Computed values

CuAg4Au5 (space group #123); r²SCAN; electronic density of states N(EF) with SO coupling 0.26 per eV per atom
Ir5InGa4 (space group #123); r²SCAN; DOS at the Fermi level 0.28 per eV per atom
Rb2BiMoO4(PO4) (space group #73); r²SCAN; elastic stiffness C11 109 GPa; elastic stiffness C12 38.1 GPa; elastic stiffness C13 22.6 GPa; elastic stiffness C22 112 GPa; elastic stiffness C23 21.8 GPa; elastic stiffness C33 79.5 GPa
Sc4Pd5Au (space group #12); r²SCAN; CIE L* 73; CIE a* -2; b* (CIELAB color) 9; CIELAB chroma 9
MgScGaS4 (space group Pnma); r2SCAN shifted to the HSE06 gap; direct-transition absorption onset at α = 1 × 10⁴ cm⁻¹ 3.14 eV; theoretical E_onset − Eg 0.27 eV; direct-transition absorption onset at α = 10 × 10⁴ cm⁻¹ 3.74 eV; linear absorption coefficient (direct transitions, 589 nm) 0.00 per μm; ideal PCE at 0.5 μm absorber thickness (direct transitions only) 3.3 %
CsTlBeF4 (space group P21/m); r2SCAN shifted to the HSE06 gap; n(0) 1.63; electronic dielectric constant 2.67; refractive index at 589 nm 1.66; zero-frequency electronic birefringence Δn(0) 0.032; birefringence at 589 nm 0.041; V-number 37
tetragonal strontium molybdate; r²SCAN; modulus of elasticity in shear 35.7 GPa; Young's modulus (Y) 92.1 GPa; Poisson ratio (ν) 0.29; mass density 4.69 g cm⁻³; K 72.8 GPa; universal elastic anisotropy (AU) 0.40; vs measured: shear modulus 33.4 GPa (Hill average from single-crystal elastic constants, ultrasonic pulse), Young's modulus 87 GPa, Poisson's ratio 0.3, density 4.662 g/cm³ (298 K), bulk modulus 72.6 GPa (adiabatic, Hill average from single-crystal elastic constants, ultrasonic pulse)
C11H9F2NO3 (space group #4); r2SCAN+rVV10; cell volume per atom 9 A^3/atom